r2SCAN meta-GGA predicts that intermetallic Li2In3Sn3 (space group P-3m1, No. 164) has a spin polarisation of the current, negative for the minority spin of 0.00 %, a lowest plasma frequency of any direction of 2.31 eV, a highest plasma frequency of any direction of 3.25 eV, a resistivity times mean free path of 35.2 10⁻¹⁶ Ω m², a resistivity times mean free path, along the best axis of 29.6 10⁻¹⁶ Ω m² and a resistivity times mean free path, along the worst axis of 56.4 10⁻¹⁶ Ω m².
r2SCAN meta-GGA gives intermetallic ScPb3 (space group Pm-3m, No. 221) a spin polarisation of the current, negative for the minority spin of 0.00 %, a lowest plasma frequency of any direction of 6.58 eV, a highest plasma frequency of any direction of 6.58 eV, a resistivity times mean free path of 10.1 10⁻¹⁶ Ω m², a resistivity times mean free path, along the best axis of 10.1 10⁻¹⁶ Ω m² and a resistivity times mean free path, along the worst axis of 10.1 10⁻¹⁶ Ω m².
r2SCAN meta-GGA gives β1-ZnNi a spin polarisation of the current, negative for the minority spin of 0.00 %, a lowest plasma frequency of any direction of 5.52 eV, a highest plasma frequency of any direction of 8.07 eV, a resistivity times mean free path of 9.8 10⁻¹⁶ Ω m², a resistivity times mean free path, along the best axis of 6.3 10⁻¹⁶ Ω m² and a resistivity times mean free path, along the worst axis of 13.6 10⁻¹⁶ Ω m².
r2SCAN meta-GGA predicts that intermetallic Cu3ZnGa3 (space group R-3m, No. 166) has a spin polarisation of the current, negative for the minority spin of 0.00 %, a lowest plasma frequency of any direction of 5.86 eV, a highest plasma frequency of any direction of 6.72 eV, a resistivity times mean free path of 12.1 10⁻¹⁶ Ω m², a resistivity times mean free path, along the best axis of 11.4 10⁻¹⁶ Ω m² and a resistivity times mean free path, along the worst axis of 13.7 10⁻¹⁶ Ω m².
r2SCAN+rVV10 predicts that cesium barium bismuth oxide (Cs3BaBi4O12) (space group Im-3m, No. 229) has a spin polarisation of the current, negative for the minority spin of 0.00 %, a root-mean-square Fermi velocity of 8.82 10⁵ m/s, a lowest plasma frequency of any direction of 2.74 eV, a resistivity times mean free path of 57.4 10⁻¹⁶ Ω m², a resistivity times mean free path, along the best axis of 57.4 10⁻¹⁶ Ω m² and a resistivity times mean free path, along the worst axis of 57.4 10⁻¹⁶ Ω m².
r2SCAN+rVV10 gives intermetallic Cd3Sn (space group Pm-3m, No. 221) a spin polarisation of the current, negative for the minority spin of 0.00 %, a root-mean-square Fermi velocity of 13.88 10⁵ m/s, a lowest plasma frequency of any direction of 9.49 eV, a resistivity times mean free path of 8.0 10⁻¹⁶ Ω m², a resistivity times mean free path, along the best axis of 8.0 10⁻¹⁶ Ω m² and a resistivity times mean free path, along the worst axis of 8.0 10⁻¹⁶ Ω m².
r2SCAN meta-GGA gives LaSb2Te5 (space group P4/nmm) a spin polarisation of the current, negative for the minority spin of 0.00 %, a lowest plasma frequency of any direction of 1.46 eV, a highest plasma frequency of any direction of 8.21 eV, a resistivity times mean free path of 14.2 10⁻¹⁶ Ω m², a resistivity times mean free path, along the best axis of 9.8 10⁻¹⁶ Ω m² and a resistivity times mean free path, along the worst axis of 130.5 10⁻¹⁶ Ω m².
r2SCAN meta-GGA predicts that Zr5NCl3 (space group P-3m1, No. 164) has a spin polarisation of the current, negative for the minority spin of 0.00 %, a lowest plasma frequency of any direction of 0.01 eV, a highest plasma frequency of any direction of 2.02 eV, a resistivity times mean free path of 41.7 10⁻¹⁶ Ω m², a resistivity times mean free path, along the best axis of 27.8 10⁻¹⁶ Ω m² and a root-mean-square Fermi velocity of 1.88 10⁵ m/s.
r2SCAN meta-GGA gives potassium magnesium gallium fluoride (K2MgGa3F12) (space group Pn-3m, No. 224) a spin polarisation of the current, negative for the minority spin of 0.00 %, a lowest plasma frequency of any direction of 2.43 eV, a highest plasma frequency of any direction of 2.43 eV, a resistivity times mean free path of 50.0 10⁻¹⁶ Ω m², a resistivity times mean free path, along the best axis of 50.0 10⁻¹⁶ Ω m² and a resistivity times mean free path, along the worst axis of 50.0 10⁻¹⁶ Ω m².
DFT (PBEsol) gives HoScHg (space group Pnma) a spin polarisation of the current, negative for the minority spin of 0.00 %.
r2SCAN+rVV10 gives intermetallic Ba4Pt (space group Cmmm, No. 65) a spin polarisation of the current, negative for the minority spin of 5 %, a root-mean-square Fermi velocity of 3.69 10⁵ m/s, a lowest plasma frequency of any direction of 1.81 eV, a resistivity times mean free path of 44.5 10⁻¹⁶ Ω m², a resistivity times mean free path, along the best axis of 40.0 10⁻¹⁶ Ω m² and a resistivity times mean free path, along the worst axis of 56.9 10⁻¹⁶ Ω m².
r2SCAN+rVV10 predicts that scandium osmium carbide (Sc15Os5C19) (space group P-1, No. 2) has a spin polarisation of the current, negative for the minority spin of 0.00 %, a root-mean-square Fermi velocity of 2.68 10⁵ m/s, a lowest plasma frequency of any direction of 0.79 eV, a resistivity times mean free path of 37.8 10⁻¹⁶ Ω m², a resistivity times mean free path, along the best axis of 15.1 10⁻¹⁶ Ω m² and a resistivity times mean free path, along the worst axis of 185.4 10⁻¹⁶ Ω m².
r2SCAN+rVV10 predicts that Sm3Ni6Sb5 (space group Pmmn) has a spin polarisation of the current, negative for the minority spin of 0.00 %, a root-mean-square Fermi velocity of 3.44 10⁵ m/s, a lowest plasma frequency of any direction of 2.16 eV, a resistivity times mean free path of 22.5 10⁻¹⁶ Ω m², a resistivity times mean free path, along the best axis of 14.0 10⁻¹⁶ Ω m² and a resistivity times mean free path, along the worst axis of 38.0 10⁻¹⁶ Ω m².
r2SCAN+rVV10 gives intermetallic Ba4Pd (space group I4/mmm, No. 139) a spin polarisation of the current, negative for the minority spin of 0.00 %, a root-mean-square Fermi velocity of 3.75 10⁵ m/s, a lowest plasma frequency of any direction of 1.83 eV, a resistivity times mean free path of 47.3 10⁻¹⁶ Ω m², a resistivity times mean free path, along the best axis of 33.6 10⁻¹⁶ Ω m² and a resistivity times mean free path, along the worst axis of 59.4 10⁻¹⁶ Ω m².
r2SCAN meta-GGA gives lead bismuth telluride (Pb5BiTe6) (space group P-3m1, No. 164) a spin polarisation of the current, negative for the minority spin of 0.00 %, a lowest plasma frequency of any direction of 1.67 eV, a highest plasma frequency of any direction of 2.73 eV, a resistivity times mean free path of 39.7 10⁻¹⁶ Ω m², a resistivity times mean free path, along the best axis of 31.9 10⁻¹⁶ Ω m² and a resistivity times mean free path, along the worst axis of 77.5 10⁻¹⁶ Ω m².
r2SCAN meta-GGA gives intermetallic Pa3Tc2CoSn3 (space group P-62m, No. 189) a spin polarisation of the current, negative for the minority spin of 0.00 %, a lowest plasma frequency of any direction of 1.58 eV, a highest plasma frequency of any direction of 2.80 eV, a resistivity times mean free path of 32.4 10⁻¹⁶ Ω m², a resistivity times mean free path, along the best axis of 21.0 10⁻¹⁶ Ω m² and a resistivity times mean free path, along the worst axis of 44.6 10⁻¹⁶ Ω m².
r2SCAN meta-GGA predicts that mercury cadmium oxide (HgCd4O5) (space group I4/m, No. 87) has a spin polarisation of the current, negative for the minority spin of 0.00 %, a lowest plasma frequency of any direction of 1.02 eV, a highest plasma frequency of any direction of 1.20 eV, a resistivity times mean free path of 199.6 10⁻¹⁶ Ω m², a resistivity times mean free path, along the best axis of 113.8 10⁻¹⁶ Ω m² and a resistivity times mean free path, along the worst axis of 320.7 10⁻¹⁶ Ω m².
r2SCAN+rVV10 predicts that LiGeS2 (space group R-3m, No. 166) has a spin polarisation of the current, negative for the minority spin of 0.00 %, a root-mean-square Fermi velocity of 5.81 10⁵ m/s, a lowest plasma frequency of any direction of 3.10 eV, a resistivity times mean free path of 18.7 10⁻¹⁶ Ω m², a resistivity times mean free path, along the best axis of 16.2 10⁻¹⁶ Ω m² and a resistivity times mean free path, along the worst axis of 27.0 10⁻¹⁶ Ω m².
r2SCAN meta-GGA predicts that KBaBiNbO6 (space group F-43m) has a spin polarisation of the current, negative for the minority spin of 0.00 %, a lowest plasma frequency of any direction of 3.00 eV, a highest plasma frequency of any direction of 3.00 eV, a resistivity times mean free path of 29.8 10⁻¹⁶ Ω m², a resistivity times mean free path, along the best axis of 29.8 10⁻¹⁶ Ω m² and a resistivity times mean free path, along the worst axis of 29.8 10⁻¹⁶ Ω m².
r2SCAN meta-GGA gives intermetallic Sc2AuZn (space group P4/mmm, No. 123) a spin polarisation of the current, negative for the minority spin of 0.00 %, a lowest plasma frequency of any direction of 2.93 eV, a highest plasma frequency of any direction of 4.91 eV, a resistivity times mean free path of 19.7 10⁻¹⁶ Ω m², a resistivity times mean free path, along the best axis of 12.4 10⁻¹⁶ Ω m² and a resistivity times mean free path, along the worst axis of 27.8 10⁻¹⁶ Ω m².
r2SCAN meta-GGA predicts that molybdenum rhenium carbide (MoRe3C2) (space group P-6m2, No. 187) has a spin polarisation of the current, negative for the minority spin of 0.00 %, a lowest plasma frequency of any direction of 3.73 eV, a highest plasma frequency of any direction of 4.41 eV, a resistivity times mean free path of 15.6 10⁻¹⁶ Ω m², a resistivity times mean free path, along the best axis of 14.4 10⁻¹⁶ Ω m² and a resistivity times mean free path, along the worst axis of 18.9 10⁻¹⁶ Ω m².
r2SCAN meta-GGA predicts that Ti4CN3 (space group R-3m, No. 166) has a spin polarisation of the current, negative for the minority spin of 0.00 %, a lowest plasma frequency of any direction of 5.52 eV, a highest plasma frequency of any direction of 6.44 eV, a resistivity times mean free path of 8.5 10⁻¹⁶ Ω m², a resistivity times mean free path, along the best axis of 7.9 10⁻¹⁶ Ω m² and a resistivity times mean free path, along the worst axis of 10.2 10⁻¹⁶ Ω m².
r2SCAN+rVV10 predicts that W3O13P2 (space group P-62m, No. 189) has a spin polarisation of the current, negative for the minority spin of 0.00 %, a root-mean-square Fermi velocity of 6.19 10⁵ m/s, a lowest plasma frequency of any direction of 0.33 eV, a resistivity times mean free path of 42.1 10⁻¹⁶ Ω m², a resistivity times mean free path, along the best axis of 14.5 10⁻¹⁶ Ω m² and a resistivity times mean free path, along the worst axis of 864.1 10⁻¹⁶ Ω m².
r2SCAN meta-GGA predicts that intermetallic GaAl4 (space group R-3m, No. 166) has a spin polarisation of the current, negative for the minority spin of 0.00 %, a lowest plasma frequency of any direction of 10.47 eV, a highest plasma frequency of any direction of 10.70 eV, a resistivity times mean free path of 6.3 10⁻¹⁶ Ω m², a resistivity times mean free path, along the best axis of 6.1 10⁻¹⁶ Ω m² and a resistivity times mean free path, along the worst axis of 6.8 10⁻¹⁶ Ω m².
r2SCAN+rVV10 predicts that SnBiSb2 (space group R-3m) has a spin polarisation of the current, negative for the minority spin of 0.00 %, a root-mean-square Fermi velocity of 13.25 10⁵ m/s, a lowest plasma frequency of any direction of 8.27 eV, a resistivity times mean free path of 9.6 10⁻¹⁶ Ω m², a resistivity times mean free path, along the best axis of 9.2 10⁻¹⁶ Ω m² and a resistivity times mean free path, along the worst axis of 9.9 10⁻¹⁶ Ω m².
r2SCAN meta-GGA gives platinum digermanide (space group Fm-3m, No. 225) a spin polarisation of the current, negative for the minority spin of 0.00 %, a lowest plasma frequency of any direction of 6.27 eV, a highest plasma frequency of any direction of 6.27 eV, a resistivity times mean free path of 11.4 10⁻¹⁶ Ω m², a resistivity times mean free path, along the best axis of 11.4 10⁻¹⁶ Ω m² and a resistivity times mean free path, along the worst axis of 11.4 10⁻¹⁶ Ω m².
r2SCAN meta-GGA predicts that lutetium hafnium boride (LuHfB4) (space group P6/mmm, No. 191) has a spin polarisation of the current, negative for the minority spin of 0.00 %, a lowest plasma frequency of any direction of 5.57 eV, a highest plasma frequency of any direction of 5.79 eV, a resistivity times mean free path of 12.5 10⁻¹⁶ Ω m², a resistivity times mean free path, along the best axis of 12.0 10⁻¹⁶ Ω m² and a resistivity times mean free path, along the worst axis of 13.5 10⁻¹⁶ Ω m².
r2SCAN meta-GGA gives Sc3As2Se (space group Immm, No. 71) a spin polarisation of the current, negative for the minority spin of 0.00 %, a lowest plasma frequency of any direction of 3.69 eV, a highest plasma frequency of any direction of 4.28 eV, a resistivity times mean free path of 20.4 10⁻¹⁶ Ω m², a resistivity times mean free path, along the best axis of 18.6 10⁻¹⁶ Ω m² and a resistivity times mean free path, along the worst axis of 23.7 10⁻¹⁶ Ω m².
r2SCAN meta-GGA gives intermetallic Cu4Zn3Al (space group Im-3m, No. 229) a spin polarisation of the current, negative for the minority spin of 0.00 %, a lowest plasma frequency of any direction of 8.32 eV, a highest plasma frequency of any direction of 8.32 eV, a resistivity times mean free path of 9.2 10⁻¹⁶ Ω m², a resistivity times mean free path, along the best axis of 9.2 10⁻¹⁶ Ω m² and a resistivity times mean free path, along the worst axis of 9.2 10⁻¹⁶ Ω m².
r2SCAN+rVV10 gives gallium tin germanide (GaSn2Ge2) (space group I41/amd, No. 141) a spin polarisation of the current, negative for the minority spin of 0.00 %, a root-mean-square Fermi velocity of 6.19 10⁵ m/s, a lowest plasma frequency of any direction of 3.26 eV, a resistivity times mean free path of 25.2 10⁻¹⁶ Ω m², a resistivity times mean free path, along the best axis of 23.1 10⁻¹⁶ Ω m² and a resistivity times mean free path, along the worst axis of 31.0 10⁻¹⁶ Ω m².
r2SCAN meta-GGA predicts that niobium aluminum carbide (Nb3AlC2) (space group P63/mmc, No. 194) has a spin polarisation of the current, negative for the minority spin of 0.00 %, a lowest plasma frequency of any direction of 1.87 eV, a highest plasma frequency of any direction of 2.62 eV, a resistivity times mean free path of 32.2 10⁻¹⁶ Ω m², a resistivity times mean free path, along the best axis of 26.7 10⁻¹⁶ Ω m² and a resistivity times mean free path, along the worst axis of 54.7 10⁻¹⁶ Ω m².
r2SCAN meta-GGA gives intermetallic Ag3Cd2In (space group P-3m1, No. 164) a spin polarisation of the current, negative for the minority spin of 0.00 %, a lowest plasma frequency of any direction of 7.57 eV, a highest plasma frequency of any direction of 8.14 eV, a resistivity times mean free path of 11.8 10⁻¹⁶ Ω m², a resistivity times mean free path, along the best axis of 11.1 10⁻¹⁶ Ω m² and a resistivity times mean free path, along the worst axis of 13.2 10⁻¹⁶ Ω m².